At the optPBE-vdW level, monoclinic CoNi3B4 (Pm) shows a volume of 8.1 Å³ per atom.

At the PET-OMAD-S (machine-learned potential) level, rhombohedral Rh3In4 (R-3m) shows a formation energy of -0.41 eV per atom.